FeNbF6 [Fm-3m] by r2SCAN+rVV10 -> highest spin moment of any atom 3.696 Bohr magnetons
MgZrIn6 [P4/mmm] by r2SCAN -> cell parameter a 6.470 Å, c-axis lattice parameter 4.395 Å
Mg7Sb [P-6m2], neutral Mg vacancy (site 1 of 3), 48-atom cell by r2SCAN -> average displacement of first-nearest-neighbor atoms away from the defect site -0.021 Å, greatest distance moved by any host atom 0.091 Å
Y2PtSi3 [P6/mmm], Ni at the Pt position (Ni_Pt), 1 in 4 by HSEsol -> density of states N(E) averaged over approximately E_F ± 0.4 eV 0.285 states/eV per atom
PtNi5 [P4/mmm], (110) surface, 3.6 Å film by r2SCAN -> mean nearest-neighbour distance 2.359 Å, slab thickness between the outermost nuclei 1.947 Å, smallest interatomic separation 2.315 Å
Fe12Ga2SiGe [I4/mmm] by LDA -> density of states N(E) averaged over approximately E_F ± 0.4 eV 0.977 states/eV per atom, spin polarisation of the electronic states near the Fermi level -8.20 %, highest spin moment of any atom 2.499 Bohr magnetons
ScPt5Si [P4/mmm], neutral interstitial Pt (Pt_i), 28-atom cell, from the pure elements by r2SCAN -> defect formation energy 3.31 eV
AgAs2 [P21/c], Cu at the Ag position (Cu_Ag), 1 in 8 by r2SCAN-L (remark: doubtful: it includes the strain energy of another functional's geometry) -> substitution energy 0.04 eV
Ti5Co4Cu [P4/mmm] by r2SCAN -> ΔH_f -0.35 eV atom⁻¹
HfGeO4 [I41/amd] by PBEsol -> ΔH_f -2.72 eV atom⁻¹
Zr3Pt2AuAl3 [P31m], neutral Au-site vacancy (V_Au), 54-atom cell by r2SCAN -> density of states N(E) averaged over approximately E_F ± 0.4 eV 0.526 states/eV per atom
Ta2W4Mo [Cm], neutral antisite Ta on the W sublattice (Ta_W) (site 1 of 4), 28-atom cell, from the pure elements by OFR2 (remark: doubtful: it includes the strain energy of another functional's geometry) -> defect formation energy -0.11 eV